Simulation summary

HSE06+D3 gives In5Ga3Se7S in P3m1 (at 1 GPa) a volume of 26.7 Å³ per atom.

optB88-vdW predicts that Pd<sub>2</sub>TeSe<sub>6</sub> in P-31m, #162 has a volume of 22.8 Å³ per atom.